Calculated properties

| Formula | Symmetry | Case | Method | Remark | Result |
|---|---|---|---|---|---|
| Ru(tmm)(CO)3 adsorbed on Al-terminated RuAl(100) precovered with 3.1 CH3CH(CH2)CH3 per nm² | - | 1.61 nm² cell, tmm: trimethylenemethane | optB88-vdW//rev-vdW-DF2 | the same calculation in rev-vdW-DF2 missed its lab check on clean surfaces | binding energy to the surface (negative if bound) -1.37 eV; change in adsorption energy relative to the clean surface (positive = weaker binding) 0.34 eV |
| bare Ru(0001) | - | band of the rock of CH2 bonded to C and Ru (mixed with the skeletal bend at CH bonded to two C, Pt and Ru; Ru-C stretch of CH bonded to two C, Pt and Ru; the lower in wavenumber of 2 such; one mode per cell) at the reacting site after the step Pt(MeCp)Me3 → C9H15Pt* + H* (Pt(MeCp)Me3 dissociates at a C-H bond of the ring's methyl), 1.0 nm² cell | PBEsol | such values missed their lab check in r2SCAN+rVV10; the product may have lower forms | harmonic vibrational frequency 312 cm-1 |
| Pd at the [-111] Σ13 (431) symmetric tilt grain boundary in fcc Cu | - | one segregated atom for every 0.98 nm² of boundary | r2SCAN | only its sign was checked against measurements | change in ideal work of separation per segregant atom, Rice-Wang thermodynamic model, segregant remaining at its as-fractured site (negative if embrittling) 0.24 eV; solute-induced change in work of separation, without solute migration to a more stable surface site 0.04 J m⁻² |
| the aqueous cleavage of the Y-O bond of Y(OH)2(H2O)-OY(OH)2(H2O) (a cluster model of Y2O3) by F⁻ | - | 3 further explicit waters, etchant at 1 mol/L, a path on which the metal first binds the new group | ωB97M-V/SMD//B3LYP-D4 | this method missed its lab check; includes the metal's uptake of water; the metal may hold too few waters; forms with a further bridge, which can be much lower, were left out | Gibbs energy of activation Δ‡G for TS1 measured from the isolated reactants (formation of the Y-F bond, 25 °C) -31.0 kJ mol⁻¹; Gibbs free energy of the product complex relative to the separated reactants at 25 °C -48.4 kJ mol⁻¹ |
| β-Si3N4(0001) with 6.0 NH2 and 6.0 NH per nm² | - | reaction N-SiH(NH2)2* + NH3 → N-Si(NH2)3* + H2 (co-reactant's ligand exchange; following N-H* + SiH2Cl2 → N-SiH2Cl* + HCl and then N-SiH2Cl* + NH3 → N-SiH2(NH2)* + HCl and then N-SiH2(NH2)* + NH3 → N-SiH(NH2)2* + H2; the grafted Si is bonded to one NH of the surface), 1.50 nm² cell | r²SCAN+rVV10 | charges from the smooth valence density | atoms-in-molecules (Bader) charge on the reacting silicon in the activated complex 3.06 e; atoms-in-molecules (Bader) charge on the reacting nitrogen in the activated complex -1.55 e |
| amorphous oxide of In and Ga in the atomic ratio 1:1 | - | O atom (bonded to 4 In and 1 Ga; 3.23 Å from the defect) at an O vacancy holding one H (charge -1; as H on metal; the missing O was bonded to 1 In and 2 Ga; nearest metals Ga at 1.6 Å, Ga at 1.6 Å, In at 2.3 Å, In at 3.4 Å and Ga at 3.6 Å) | LAK on r²SCAN geometries | such values missed their lab check; a learned potential made the glass; metals trap two of the electrons, and in HSE06 such forms are almost never as stable as charge +1; the sign means little, as η is near 1 | ¹⁷O NMR quadrupolar coupling parameter C_Q 1.85 MHz |
| gaseous NClBr2 | - | name: dibromochloroamine | binary-encounter-Bethe (BEB) theory on G0W0 levels//ωB97X-D3(BJ) | this method missed its lab check | maximum total EI cross section 13.6 Å² |
| Si(001)–Si2N2O interface | - | Si atom (bonded to 1 O at 1.66 Å and 3 Si at 2.41 to 2.47 Å; 1.4 Å from the defect's centre; 0.6 Å into the Si from the interface) at an O vacancy (charge 0; 0.1 Å into the Si from the interface) in a stack | r²SCAN ΔSCF on HSE06 geometries | atoms' shifts narrowly missed their lab check; one small model of the interface; the frozen core made Si's shifts 12% too large in test molecules | Si 2p core-level shift relative to the same atom in the defect-free structure -0.57 eV |
| 4H-SiC | - | nearest-neighbor P_Si–F_i pair, 4H polytype, charge +1, spin 1/2, on the quasi-cubic site of Si, about C1 symmetry, nucleus: Si with 4 C at 1.86 to 1.90 Å, 1.9 Å from the atom with the most spin | HSE06 | this charge is never the stable one; the isotropic part lacks core polarization | Fermi-contact hyperfine coupling a for silicon-29 13.5 MHz; anisotropic part b of the silicon-29 hyperfine interaction (where A∥ = a + 2b) 0.72 MHz |
| metal-insulator-metal stack of monoclinic (010) HfO2 with (001) TiN electrodes | - | added O atom (bonded to 2 Hf at 1.93 to 1.97 Å with an angle of 111°; 4.1 Å into the monoclinic HfO2(010) from the electrode's outer plane) at interstitial O (4.1 Å into the monoclinic HfO2(010) from the electrode's outer plane) in a stack | PBEsol ΔSCF on r²SCAN geometries | atoms' shifts narrowly missed their lab check; one small model of the interface; the stack has a lower, rebuilt form; includes a wider rearrangement of the stack; atoms move off their sites; the oxide's binding energies are probably too high | O 1s core-electron binding energy (CEBE) from the Fermi level, with one-line calibration to experiment 530.07 eV |
| hexagonal La2O3(0001) hydroxylated to 10.0 OH groups/nm² | - | O atom (bonded to H and C, and to La of the surface; donating an H bond to O) of intact adsorbed MeOH, areal coverage of 0.83 per square nanometer | r²SCAN ΔSCF on r²SCAN+rVV10 geometries | its lab check passed, but had no case like this; one of several forms of this termination; the surface is metastable, as it has a lower form; a bond of the surface opens; a little less sure, as it converged slowly | binding energy Eb of the oxygen 1s level with respect to the vacuum level of the surface without adsorbates (calibrated to one measured line) 536.39 eV |
| non-crystalline HfO2 carrying 6.7 fluorine atoms per nm² of surface | - | O atom (bonded to H and C, and to Hf of the surface; donating an H bond to O) of intact adsorbed hexafluoroacetylacetone (enol), areal coverage of 0.84 per square nanometer | PBEsol ΔSCF on r²SCAN+rVV10 geometries | not checked against measurements; one small patch, and a learned potential made the glass; the surface is metastable, as it has a lower form; a bond of the surface opens | O 1s core-level shift (CLS) vs. O bonded to H and C in gas-phase Hhfac -0.84 eV |
| TiSi2 | #63 | dissolved Re, chemical potentials bounded by the elemental phases or spontaneous vacancy formation, competing compounds not considered | r2SCAN | this method missed its lab check; this route is in doubt | equilibrium Ea for Ti-vacancy-assisted diffusion from the ground-state site, Ti-rich 8.85 eV; activation energy for Ti-vacancy-mediated diffusion at equilibrium under Si-rich conditions, referenced to the most stable site 5.85 eV |
| rutile TiO2 | #136 | Re_Ti, N↑ − N↓ equivalent to 1 μB at q = +2 and 2 μB at q = +1, higher-lying local minimum at q = +1 | r²SCAN + one-dimensional multiphonon theory with HSE06 coupling | depends on the cell's size; from an extrapolated curve; other routes probably dominate; depends on where the coupling is taken; such values missed their lab check badly, and real capture can be far faster | direct multiphonon electron capture cross-section at 300 K, charge state +2 2e-18 cm² |
| GaAlSb2 | P-4m2 | Ir on Al's site, an ordered alloy, in the growth that favours it most, with chemical potentials relative to the elements of -1.59 eV for Ir and -0.48 eV for Al | r²SCAN+rVV10 with HSE06 band edges | a lower state may be missing; not checked against measurements | E_form at the VBM (q = +1) 2.87 eV; E_form at the VBM (q = 0) 3.35 eV; formation energy with the Fermi level at midgap 3.35 eV |
| cubic GaAs | - | nearest-neighbor Se_As–V_Ga pair, charge -1, spin 1/2, about Cs symmetry, nucleus: As with 4 Ga at 2.45 to 2.47 Å, 4.15 Å from the atom with the most spin, mean of 2 alike | PBEsol on HSE06 geometries | probably depends on the cell's size; the isotropic part lacks core polarization; in a test radical the isotropic part was over 25% off the all-electron value | isotropic part of the ⁷⁵As hyperfine interaction 8.59 MHz; b(⁷⁵As) (anisotropic hf term, A∥ = a + 2b) 9.94 MHz |
| wurtzite ZnO | P63mc | Na on Zn's site next to interstitial Li, charge 0, Cs symmetry | PBEsol at r²SCAN's lattice | the structure may be metastable in r2SCAN | ⟨d(Li–O)⟩ over 2 O neighbors of the defect Li 1.870 Å |
| adsorbed MoO2Br2 on the silicon-terminated (110) surface of Mo3Si already bearing 3.7 N(CH3)2 per square nanometer | - | simulation cell of 1.35 nm² in the surface plane | rev-vdW-DF2 | this method missed its lab check on clean surfaces; the layer rearranges into a higher form than its reference, and a lower one may exist; the search may have missed a lower arrangement of the layer | binding energy to the surface (negative if bound) -2.63 eV |
| reaction Ti(CH3)2Cp2* + H* → Ti(CH3)Cp2* + CH4* on Si/Ti-terminated Ti5Si3(0001) | - | - | optB88-vdW//rev-vdW-DF2 | this method puts whole depositions too far uphill; the program warned about an electronic state; an adsorbate's ring lies on the surface, and has nearly left its metal | reaction energy E_rxn, non-interacting separate adsorbates -1.01 eV |
| tungstenite (WS2) | #194 | nearest-neighbor N_S–V_S pair, 2H, lattice at experimental values, defect charge -1, symmetry C1 | r2SCAN | - | ⟨d(N–W)⟩ over 3 W neighbors of the defect N 2.017 Å; net spin magnetic moment 0 μ_B |
| SiO2(101) (α-cristobalite, 4.9 single silanols/nm²) | - | band of the O-H stretch of OH bonded to Hf (the highest in wavenumber of 3 such; one mode per cell) at the reacting site before the step Hf-O-H* + GaMe3 → Hf-O-GaMe2* + CH4 (earlier: HfCl4 binds at O-H and loses Cl as HCl, then H2O replaces the grafted group's Cl with OH, releasing HCl (three times)), lateral cell size 1.6 nm² | PBEsol | - | mean bond distance of the stretching bonds 0.964 Å |
| silicon vacancy close to the Si(111)/Si3N4 interface | - | 7.0 Å into Si from interface 1, 4-fold Si-coordinated site | TASK | one site in one model; one charge is only metastable; the same calculation in HSE06 missed its lab check | Fermi energy relative to the Si VBM at which charge states +2 and +1 are equally stable -0.55 eV; Fermi energy relative to the Si VBM at which charge states +1 and 0 are equally stable -0.37 eV |
| SiH3N(CH3)2* → SiH2N(CH3)2* + H* on the Si-terminated tetragonal WSi2(112) surface with 4.8 CH3/nm² preadsorbed | - | simulation cell of 1.24 nm² in the surface plane | r²SCAN+rVV10//rev-vdW-DF2 | the same calculation in rev-vdW-DF2 missed its lab check on clean surfaces' barriers; the surface itself rearranges; it binds differently on the clean surface | change in apparent activation energy relative to the clean surface, both measured from the gas phase 2.04 eV |
| aqueous cleavage of the Si-C bond of Si(OH)2-CH2 in the ring Si(OH)2CH2(SiH2CH2)2 (a cluster model of SiC or SiCO) by HF | - | extra explicit waters: 3, etchant: 1 M, mechanism: associative | B3LYP-D4/C-PCM | this method missed its lab check; a lower path may exist | ΔG(lower → upper point) at T = 25 °C using the barrier-determining pair from ωB97M-V 181.8 kJ mol⁻¹ |
| InGaZnO4 (amorphous, surface OH: 6.9 nm⁻²) | - | band of the Ga-O stretch of OH bonded to Ga (the higher in wavenumber of 2 such; one mode per cell) at the reacting site before the step O-HfCl3* + H2O → O-HfCl2(OH)* + HCl (earlier: HfCl4 binds at O-H and loses Cl as HCl), lateral cell size 1.2 nm² | PBEsol | not checked against measurements; one small patch, and a learned potential made the glass; other bonds also changed, which the equation doesn't show; rough, from few k-points | sum of the two in-plane components of the infrared intensity per cell 36 km/mol |
| sinoite (Si2N2O) | - | nearest-neighbor C_N–P_Si pair, charge -1, spin 1/2, about C1 symmetry, nucleus: C with 1 P at 1.71 Å and 2 Si at 1.77 Å, part of the defect, 1.71 Å from the atom with the most spin | r²SCAN on HSE06 geometries | this charge is never the stable one | site spin magnetisation (Voronoi-cell integration) 0.013 electrons |
| O-vacancy defect near the HfO2(100) (orthorhombic)/SiO2 (amorphous) interface | - | 4.6 Å deep in the a-SiO2 layer measured from interface 2, bonded to 2 Si | TASK | one site in one model; not converged with the cell's size; the same calculation in HSE06 missed its lab check | effective U for charge state +1 -3.63 eV |
| reaction HiPr-amd* → iPr-amd* + H* on Ni/Si-terminated NiSi(010) (axes b < a < c) | - | HiPr-amd: N,N'-diisopropylacetamidine, iPr-amd: N,N'-diisopropylacetamidinate | optB88-vdW//rev-vdW-DF2 | not checked against measurements | reaction energy E_rxn, non-interacting separate adsorbates -0.39 eV |
| TiN(111) with a complete O monolayer at the would-be N positions and 1/3 ML of H bound to O | - | C atom (in C11H24HfN3, which has no bond to the surface; bonded to H, 2 C and Hf; one of 5 alike) of reacted HfCp(NMe2)3 (turned into C11H24HfN3 (with H from the slab, with no bond to the surface)), areal coverage of 0.62 per square nanometer | r²SCAN+rVV10 | an idealized termination; other products may be lower | C–H bond length 1.08 Å; internuclear distance of the carbon-carbon bond 1.42 Å; C–Hf bond length 2.48 Å; height along the surface normal, measured from the adsorbate-free slab's topmost heavy atom 4.0 Å |
| W2C | #162 | F trapped at a vacancy of C, lowest-energy V_C site, F coordination: 6 W + 1 C, incl. E_f(V_C), μ_F from HF with H2 released, μ_C from pure C | r2SCAN | not checked against measurements | energy of solution ΔE_sol (ZPE not included) 2.72 eV; solution energy E_sol including zero-point energy 2.66 eV |
| gaseous AsMe2(NEtMe) | - | name: (ethylmethylamino)dimethylarsine | binary-encounter-Bethe (BEB) theory on Hartree-Fock orbitals with an ωB97M-V threshold | not checked against measurements | electron-impact ionisation rate coefficient for Maxwellian electrons at kT = 2 eV 7.9e-16 m³/s; electron-impact ionisation rate coefficient for Maxwellian electrons at kT = 3 eV 5.1e-15 m³/s; electron-impact ionisation rate coefficient for Maxwellian electrons at kT = 5 eV 2.9e-14 m³/s; electron-impact ionisation rate coefficient for Maxwellian electrons at kT = 10 eV 1.4e-13 m³/s |
| θ-Al2O3 | #12 | nearest-neighbor Mg_Al–N_O pair, lowest-energy configuration for each charge state | HSE06 | not checked against measurements | hydrostatic strain-induced shift in formation energy for charge state q = 0 at ΔV/V = -1.5% 159 meV; hydrostatic strain-induced shift in formation energy for charge state q = 0 at ΔV/V = +1.5% -156 meV; formation energy at +2% (001) biaxial strain relative to the unstrained crystal, q = 0 -672 meV; strain-induced shift in formation energy for charge state q = 0, uniaxial stress along [100], ε = -1% 159 meV; strain-induced shift in formation energy for charge state q = 0, uniaxial stress along [100], ε = +1% -154 meV |